Calculated properties

At the scalar-relativistic PBE0 level, a neutral He atom interacting with a neutral Rh atom in vacuum (state: lowest found, energy reference: free atoms) (remark: not checked against measurements) shows an E_int at R = 0.07 Å of 10564.3 eV, an E_int at R = 0.1 Å of 6143.5 eV, an E_int at R = 0.125 Å of 4238.8 eV, an E_int at R = 0.15 Å of 3070.0 eV, an E_int at R = 0.2 Å of 1799.5 eV and an E_int at R = 0.25 Å of 1169.1 eV.
At the scalar-relativistic CCSD(T) level, a neutral Ca atom interacting with a neutral Cr atom in vacuum (state: lowest found, energy reference: free atoms) (remark: not checked against measurements) shows an E_int at R = 0.6 Å of 539.5 eV, an E_int at R = 0.7 Å of 297.6 eV, an E_int at R = 0.8 Å of 173.5 eV, an E_int at R = 0.9 Å of 111.1 eV, an E_int at R = 1 Å of 72.01 eV and an E_int at R = 1.1 Å of 46.88 eV.
At the ωB97X-V level, the transition state of the gas-phase reaction RuO4 + Si(NH2)(OSiH3)3 → RuO3(OSi(OSiH3)3)(NH2) (singlet path, step 2 of 2; second reactant: a molecular model of an amino group on oxide; surface modeled: silicon oxynitride) shows an abs(ν_imag) of 149 1/cm and a Hirshfeld fragment charge (first reactant) of -0.03 e.
At the PBE0-D3(BJ) level, the gas-phase reaction V(SMe)4 → V(SMe)3 + SMe shows a reactant V-S distance to the leaving group of 2.202 Å, an overall Wiberg-Mayer bond order between the leaving ligand and the rest of the complex of 1.07, a relaxed bond force constant k_relaxed for the bond that dissociates of 212 N/m, a Q_Bader(L), L = leaving ligand, reactant geometry of -0.40 e and an electronic dissociation energy to unrelaxed fragments of 285 kJ mol⁻¹.
According to ωB97M-V//ωB97X-D3(BJ), gaseous SiF2BrI (name: bromodifluoroiodosilane) has a positive-ion energy change on relaxing from the neutral's geometry of -0.35 eV.
According to harmonic transition-state theory on RPBE//rev-vdW-DF2, W(CO)₆* → W(CO)₅* + CO* on Si-terminated tetragonal WSi₂(112) (remark: the barrier may be far too high, as the path may not begin at the reactant's lowest pose; the reactant is unbound in this method, so this means little) has a log10 k_fwd (s⁻¹) at 200 °C of 6.6, a log10 k_fwd (s⁻¹) at 300 °C of 7.5 and a log10 k_fwd (s⁻¹) at 400 °C of 8.2.
At the rev-vdW-DF2 with HSE06 band edges level, lead on the tin site (PbSn) in alpha-stannous oxide [P4/nmm] (using elemental reference phases for the atomic chemical potentials) (remark: an unsure finite-size correction; not checked against measurements) shows a formation energy with the Fermi level at midgap of 0.42 eV and a defect charge state q (EF at midgap) of 0.00 e.
At the LDA level, wz-AlN with a cation-site In concentration of 33.3% ((0001) film, εxx = εyy = -1%, single SQS cell (Al₃₂In₁₆N₄₈)) (remark: not checked against measurements) shows an open-circuit longitudinal sound velocity along the c axis of 8.55 km/s.
At the PBE0-D3(BJ)//ωB97X-D3(BJ) level, gaseous TiF(NH3) (name: amminefluorotitanium) (remark: not checked against measurements) shows a vertical detachment energy of the anion of 0.50 eV.
At the LAK on r²SCAN geometries level, an In atom (neighbours O at 2.00, 2.07, 2.08, 2.21 and 2.22 Å; nearest metal Ga at 2.96 Å; 4.88 Å from the defect) at an O vacancy (charge +1; the missing O was bonded to 2 In and 1 Ga; nearest metals Ga at 1.9 Å, In at 2.0 Å, In at 2.5 Å, Ga at 3.3 Å and In at 3.7 Å) in amorphous InGaZnO4 of low density (4.75 g/cm³) (remark: not checked against measurements; a learned potential made the glass; the isotropic part lacks core polarization; this form is never the stable one in HSE06) shows a ¹¹⁵In isotropic hyperfine coupling constant of 40.1 MHz, a principal ¹¹⁵In hyperfine coupling constant of least magnitude of 36.3 MHz, a principal value of A(¹¹⁵In) with the second-largest magnitude of 36.7 MHz and a largest-magnitude eigenvalue of the In-115 hyperfine matrix of 47.2 MHz.
According to PBE0-D3(BJ)//ωB97X-D3(BJ), the gas-phase dissociative ionization e⁻ + Al(iBu) → Al⁺ + iBu + 2 e⁻ (remark: not checked against measurements) has a thermochemical onset at 0 K of 8.78 eV.
According to r²SCAN with HSE06 band edges + a hydrogenic model with r²SCAN's band mass, tin on the gallium site (SnGa) in α-gallium(III) oxide [R3̄c] (remark: the host's gap may be too narrow; this method missed its lab check) has a (0/1+) thermodynamic transition level above the valence band edge of 4.62 eV and a (0/1+) thermodynamic transition level below the conduction band edge of 0.02 eV. In the lab, Ga2O3 (β, C2/m) shows a defect level below the conduction band of 10 meV (for Sn, donor, activation energy).
According to r²SCAN+rVV10, SiMe3(NHSiMe3) adsorbed on Si(100)-(2×1), with one H on each dimer atom (molecular adsorbate, areal density 0.85 nm⁻²) has an energy cost of deforming the surface to its adsorbed geometry of 0.00 eV, an E_def(adsorbate) of 0.00 eV, an adsorbate-surface interaction energy E_int at the adsorbed geometry of -0.46 eV and a ΔEc,nl on adsorption (nonlocal dispersion term) of -0.39 eV.
According to HSE06 on r²SCAN geometries, a Zn atom (bonded to 4 O; 3.81 Å from the defect) at an O vacancy holding one H (charge +1; as H on metal; the missing O was bonded to 4 Zn; nearest metals Zn at 1.8 Å, Zn at 1.9 Å, Zn at 1.9 Å, Zn at 2.7 Å and Ga at 3.8 Å) in amorphous oxide of Ga and Zn in the atomic ratio 1:5 (remark: such values missed their lab check; a learned potential made the glass) has a ⁶⁷Zn quadrupolar coupling constant C_Q of -34.9 MHz.
At the r2SCAN level, an excess Ge atom in non-crystalline TaN (geometry-optimized from the largest cavities, site average) (remark: a learned potential made the glass) shows a QB(Ge) at the TS of the lowest-Ea hop of -0.37 e, a volume assigned to germanium by Bader partitioning at the transition state of the lowest-activation-energy hop of 17.2 Å³, a magnetic moment of Ge at the saddle point of the jump with the lowest migration barrier of 0.0 μB and a closest-atom distance from Ge at the transition state of the lowest-barrier diffusion hop of 2.19 Å.
At the ωB97M-V//ωB97X-D3(BJ) level, gaseous SiHCl2Br (name: bromodichlorosilane) (remark: not checked against measurements) shows an adiabatic electron affinity of 0.64 eV and a vertical detachment energy of the anion of 2.67 eV.
According to r²SCAN+rVV10 in VASP, BuOH adsorbed on 4H-SiC(0001), with one OH on each top Si atom (molecular adsorbate, areal density 1.02 nm⁻²) (remark: not checked against measurements; an idealized termination) has an E_slab+ads − E_slab − E_ads,free of -0.70 eV.
According to HSE06 on r²SCAN geometries, an O atom (bonded to 3 In and 1 Zn; to 3 In without the defect; 3.76 Å from the defect) at an O vacancy (charge +2; the missing O was bonded to 2 In and 1 Ga; nearest metals In at 2.3 Å, Ga at 2.4 Å, In at 2.4 Å, In at 2.7 Å and Ga at 3.5 Å) in amorphous In-Ga-Zn oxide (In:Ga:Zn = 2:1:1) (remark: such values missed their lab check; a learned potential made the glass; includes a lasting rearrangement of the glass) has a nuclear quadrupole coupling constant C_Q of ¹⁷O of -1.15 MHz.
According to BEEF-vdW on rev-vdW-DF2 geometries, an ordered monolayer of the amine C18H39N (R-NH2 → RNH2*, R = octadecyl) on adsorbate-free W(110) surface (4.72 molecules/nm², 1 per cell) (remark: this kind of calculation missed its lab check; such changes were mostly too negative) has a work function change upon coating of -2.92 eV.
At the a collision-limit estimate on PBE0-D3(BJ) level, the gas-phase reaction GaMe2(NHiPr) → GaMe2 + NHiPr (remark: not checked against measurements) shows a log₁₀ of the upper-bound high-pressure-limit rate coefficient in s⁻¹ at 200 °C of -18.8, a log₁₀ of the upper-bound high-pressure-limit rate coefficient in s⁻¹ at 300 °C of -12.0 and a log₁₀ of the upper-bound high-pressure-limit rate coefficient in s⁻¹ at 400 °C of -7.3.
According to ωB97X-D3(BJ), gaseous B2H6 (name: diborane) has an interatomic distance d(B-B) of 1.756 Å and a closest B-H distance of 1.191 Å.
According to ωB97M-V without VV10//ωB97X-D3(BJ), gaseous c-C5F10 (name: decafluorocyclopentane) has a permanent dipole moment (PDM) of 0.06 D and a static isotropic electronic polarizability α_iso of 9.78 Å³.
At the HSE06 ΔSCF on r²SCAN+rVV10 geometries level, a C atom (in C2F3O2, which has no bond to the surface; bonded to 2 O and C) of reacted CF3COOH (split into C2F3O2 (with no bond to the surface) and H (on N)) on β-Si3N4(0001) with 6.0 NH2 and 6.0 NH per nm² (coverage 0.67 per nm²) (remark: its lab check passed, but had no case like this; other products may be lower; less sure, as electrons probably drifted into a level that the hole pulls down) shows a binding energy Eb of the carbon 1s level with respect to the vacuum level of the surface without adsorbates (calibrated to one measured line) of 292.61 eV.
At the r²SCAN+rVV10 level, tBuCOOH adsorbed on bare Ru(0001) (molecular adsorbate, areal density 0.99 nm⁻²) (remark: this method missed its lab check) shows an E_slab+ads − E_slab − E_ads,free of -1.27 eV.